First-principles data

r2SCAN molecular dynamics run on cubic C (Fd-3m, #227), recoil event initiated on the carbon sublattice, T = 0 K, 184 atoms, CN = 4 (C), initial velocity along [-1 -0.52 -0.09], 43° off the PKA→bonded neighbor vector, impact parameter b = 0.8 Å to C 2.4 Å ahead finished: max. KE of any other atom (E_PKA = 11.9 eV) = 1.4 eV, max. KE of any other atom (E_PKA = 17.2 eV) = 2.2 eV, max. KE of any other atom (E_PKA = 20.6 eV) = 2.0 eV, max. KE of any other atom (E_PKA = 24.8 eV) = 1.8 eV, max. KE of any other atom (E_PKA = 29.7 eV) = 3.5 eV, max. KE of any other atom (E_PKA = 35.7 eV) = 7.6 eV
HSE06 on r2SCAN geometries run on amorphous InGaZnO4, O atom (bonded to 3 In and 1 Ga; 2.25 Å from the defect) at an O vacancy holding two H (charge +2; as one H on metal and a hydroxyl; the missing O was bonded to 2 Ga and 1 Zn; nearest metals Ga at 2.0 Å, Zn at 2.1 Å, Ga at 2.5 Å, Ga at 3.1 Å and In at 3.4 Å) (remark: such values missed their lab check; a learned potential made the glass) finished: C_Q(¹⁷O) = 1.30 MHz
HSE06 on r2SCAN geometries run on non-crystalline In–Ga–Zn oxide with [In]:[Ga]:[Zn] = 3:1:1, O atom (bonded to 3 In and 1 Ga; 3.29 Å from the defect) at an O vacancy holding one H (charge +1; as H on metal; the missing O was bonded to 2 In and 2 Zn; nearest metals Zn at 2.0 Å, In at 2.1 Å, In at 2.4 Å, Zn at 2.6 Å and Zn at 3.1 Å) (remark: such values missed their lab check; a learned potential made the glass; the sign means little, as η is near 1) finished: C_Q(¹⁷O) = -1.42 MHz
HSE06 run on V_O defect in amorphous Ga2O3, mean over 4 sites with 4 Ga around the O site, Fermi level at the conduction band minimum, against ½O2 (remark: a learned potential made the glass; not checked against measurements) finished: formation energy in charge state +2 = 4.75 eV, formation energy in charge state 0 = 3.84 eV
harmonic transition-state theory on optB88-vdW//rev-vdW-DF2 run on bond-breaking step that turns adsorbed AlHF2 into adsorbed AlHF plus fluorine adatom on Al/Ir-terminated IrAl(110) (remark: the same calculation in rev-vdW-DF2 missed its lab check on barriers; a bond is so stretched that an adsorbate may be little more than its pieces; the saddle has no imaginary mode on a rigid slab) finished: lg(k_fwd/s⁻¹) at 200 °C = 0.7, lg(k_fwd/s⁻¹) at 300 °C = 2.8, lg(k_fwd/s⁻¹) at 400 °C = 4.3, log10 of the reverse rate coefficient in s⁻¹ per surface site at 300 °C, for unit coverages of the reacting species = 10.4
HSE06 on r2SCAN geometries run on hexagonal WC (P-6m2, #187), Co diffusion by exchange with a vacancy, W-site substitutional–vacancy pair, vacancy also on the W site (remark: a hybrid on so coarse a k-mesh is unreliable in a metal) finished: Co magnetic moment at the saddle point = 1.83 μ_B
RPBE//rev-vdW-DF2 run on surface decomposition of SiBr3Cl* to SiBr2Cl* + Br* on the Si termination of tetragonal-phase WSi2(112) (remark: the reactant is unbound in this method, so this means little) finished: E_TS − E_IS, with the adsorbed reactant as initial state = 0.57 eV
ωB97X-D3(BJ) run on gas-phase reaction WOCl4 + H2O2 → WO(OOH)Cl3 + HCl finished: length of the new tungsten–oxygen bond in the first reaction product = 1.92 Å, Mayer bond order (MBO) of the newly formed W–O bond in the first product = 1.24, q_W (Hirshfeld, product 1) = 0.70 e, H-Cl distance (new bond, second product) = 1.28 Å, second-product Mayer bond order for the newly created H–Cl bond = 0.99
HSE06 on r2SCAN+rVV10 geometries run on tetragonal (P42/nmc) Hf0.5Zr0.5O2 with Al on 6.25% of the cation sites, Ce on 3.12% of the cation sites and compensating vacancies on 1.56% of the O sites, stress-free, one quasi-random Zr15Hf14Al2CeO63 cell (remark: the same calculation in r2SCAN+rVV10 missed its lab check; the tetragonal cell is distorted, and is tetragonal only on average) finished: energy referenced to the polar Pca21 structure = -24.1 meV per formula unit
harmonic transition-state theory on optB88-vdW//rev-vdW-DF2 run on reaction Al(MeCp)I* → AlI* + (MeCp)* on Al/Sc-terminated Al3Sc(111) (remark: the same calculation in rev-vdW-DF2 missed its lab check on barriers) finished: log10 of the reverse rate coefficient in s⁻¹ per surface site at 300 °C, for unit coverages of the reacting species = 7.5
r2SCAN run on non-crystalline In–Ga–Zn oxide with [In]:[Ga]:[Zn] = 1:3:6, Zn atom (bonded to 4 O; 3.92 Å from the defect) at an O vacancy holding one H (charge -1; as H on metal; the missing O was bonded to 1 Ga and 3 Zn; nearest metals Zn at 1.4 Å, Zn at 1.4 Å, Zn at 1.6 Å, Zn at 3.4 Å and Zn at 3.4 Å) (remark: such values missed their lab check; a learned potential made the glass; metals trap two of the electrons, and in HSE06 such forms are almost never as stable as charge +1) finished: ⁶⁷Zn NMR quadrupolar coupling parameter C_Q = -18.9 MHz, asymmetry parameter of the nuclear quadrupole interaction = 0.54
r2SCAN run on non-crystalline In–Ga–Zn oxide with [In]:[Ga]:[Zn] = 1:1:2, Zn atom (bonded to 3 O and 2 H; to 4 O without the defect; 1.91 Å from the defect) at an O vacancy holding two H (charge 0; as two H on metals; the missing O was bonded to 1 In, 1 Ga and 2 Zn; nearest metals In at 1.9 Å, Zn at 2.4 Å, Zn at 2.4 Å, Ga at 2.7 Å and Zn at 3.4 Å) (remark: such values missed their lab check; a learned potential made the glass; includes a lasting rearrangement of the glass) finished: ⁶⁷Zn NMR quadrupolar coupling parameter C_Q = -28.3 MHz, asymmetry parameter of the nuclear quadrupole interaction = 0.86
LC-ωPBE-D3(BJ)/SMD//B3LYP-D4 with no outer waters run on aqueous conversion of [La(C2H4O7P2)(H2O)5]⁻ (distorted dodecahedral, singlet, ligand bound by 3 phosphoryl O, protonated at alcohol O) to [La(C2H5O7P2)(OH)(H2O)6]⁻ (capped square antiprismatic, singlet, ligand bound by 2 phosphoryl O, protonated at alcohol O and phosphoryl O), balanced by liquid water; ligand, in any protonation state: 1-hydroxyethane-1,1-diphosphonate (remark: not checked against measurements) finished: standard Gibbs energy change (ΔG°, 25 °C) = 34.1 kJ mol⁻¹
LAK on r2SCAN geometries run on non-crystalline In–Ga–Zn oxide with [In]:[Ga]:[Zn] = 2:2:1, O atom (bonded to 4 In and 1 Ga; 3.06 Å from the defect) at interstitial H (charge -1; as H on metal; nearest metals Zn at 1.6 Å, In at 2.1 Å, Ga at 2.7 Å, In at 2.8 Å and In at 3.3 Å) (remark: such values missed their lab check; a learned potential made the glass; usually not the lowest form at this charge; includes a lasting rearrangement of the glass) finished: C_Q(¹⁷O) = 2.12 MHz
harmonic transition-state theory on optB88-vdW//rev-vdW-DF2 run on elementary step Al(C2H5)3* + TiF4* → Al(C2H5)3F* + TiF3* on the Al-terminated (110) surface of γ-TiAl (remark: the same calculation in rev-vdW-DF2 missed its lab check on barriers; only an estimate, as no saddle converged) finished: log10 of the forward rate constant in site⁻¹ s⁻¹ at 200 °C and unit coverages = 5.5, log10 of the forward rate constant in site⁻¹ s⁻¹ at 300 °C and unit coverages = 6.8, log10 of the forward rate constant in site⁻¹ s⁻¹ at 400 °C and unit coverages = 7.8
DD-PBE0 on HSE06 geometries run on bixbyite In2O3 (Ia-3), Sc on In's site, charge +1, spin 1/2, on the In site with 6 O at a mean 2.19 Å, about C1 symmetry, nucleus: O with 1 Sc at 2.19 Å and 3 In at 2.21 to 2.52 Å, with the most spin finished: Fermi contact hyperfine coupling a_iso of ¹⁷O = -39.2 MHz, anisotropic ¹⁷O hyperfine coupling constant b (A∥ = a + 2b) = -110 MHz, ¹⁷O C_Q = -12.6 MHz, Voronoi atomic spin population ρ = 0.725 electrons
PBEsol run on Cr-substituted polar orthorhombic Hf0.5Zr0.5O2 with Cr on 12.5% of cation sites and 3.12% of the O sites vacant to compensate it, fully relaxed Hf14Zr14Cr4O62 supercell, one special quasi-random structure (remark: not checked against measurements) finished: isotropic aggregate bulk modulus, (K_V + K_R)/2 = 187 GPa, Hill-averaged shear modulus = 90 GPa
r2SCAN run on zinc-blende GaAs (F-43m), B on As's site, charge 0, C3v symmetry, local vibrational mode: the 2nd highest of 2 (remark: less sure, as it changed much in a smaller cell) finished: KE(defect B)/KE(mode) = 0.80, kinetic energy fraction of the mode localised on the largest contributor of the 3 Ga neighbours at 2.08 Å from the defect B = 0.04, 2nd highest kinetic energy distribution (KED) fraction among the 3 gallium atoms 2.08 Å from the defect's boron = 0.04, fraction of the mode's kinetic energy on a Ga atom 2.08 Å from the defect's B atom (3rd largest fraction among 3 such atoms) = 0.04, displacement angle θ relative to ⟨111⟩ (defect B) = 0 °
HSE06 run on near-interface Ga dangling bond with three N back-bonds at Si3N4 on both polar faces of GaN, depth 0.6 Å in GaN from interface 1, Si3N4/GaN(0001), Ga face, E_F = E_VBM of GaN, chemical potential set by molecular H2 (remark: one site in one model; not checked against measurements) finished: formation energy relative to the H-passivated site (q = +1) = -1.43 eV, formation energy relative to the H-passivated site (q = 0) = 1.22 eV
r2SCAN+rVV10 run on clean TiN(100), reaction [CH3O]* + Ru(dmbd)(CO)3 → [CH3O]Ru(dmbd)(CO)2* + CO (Ru(dmbd)(CO)3 = tricarbonyl(2,3-dimethylbutadiene)ruthenium) at a full inhibitor layer of trimethoxy(propyl)silane (bound by Si(nPr)(OMe)3 → SiC5H13O2* + CH3O*; 1.7 per nm²), simulation cell cross-section 1.78 nm² finished: Bader charge of the reacting O atom at the transition state = -1.18 e, Bader charge of the reacting Ru atom at the transition state = 1.01 e, Bader charge of the reacting C atom at the transition state = 1.04 e
HSE06 run on quartz-type GeO2, B_Ge, charge 0, spin 1/2, about C1 symmetry, nucleus: O with 2 Ge at 1.74 to 1.75 Å, 2.89 Å from the atom with the most spin finished: p-orbital spin population in the atom's PAW sphere = 0.009 electrons
HSE06-D3(BJ)//r2SCAN+rVV10 run on Si(100)-(2×1), with one H on each dimer atom, SiH4 adsorbed, 1.18 nm² cell (remark: not checked against measurements) finished: molecular adsorption energy (negative if bound) = -0.29 eV
HSE06 run on wurtzite GaN (P63mc), Ge on N's site, net spin 1 μB at charge 0 and 0 μB at charge -1 finished: acceptor level (-/0) above E_v = 1.85 eV, acceptor level (-/0) below E_c = 1.36 eV
unimolecular rate theory on ωB97M(2)//PBE0-D3(BJ) run on gaseous Al(CH3CH(CH2)CH3)2(N(CH3)2), p = 10 Pa, p(N2) = 100 Pa (remark: the same calculation in ωB97M-V missed its lab check on main-group rates) finished: log10(total rate constant/s⁻¹) for single-step unimolecular thermal decomposition at 100 °C = -6.8, log10(total rate constant/s⁻¹) for single-step unimolecular thermal decomposition at 200 °C = -2.6, log10(total rate constant/s⁻¹) for single-step unimolecular thermal decomposition at 300 °C = 0.2, log10(total rate constant/s⁻¹) for single-step unimolecular thermal decomposition at 400 °C = 2.2, decomposition temperature at a total one-step unimolecular rate of 0.01 s⁻¹ = 220 °C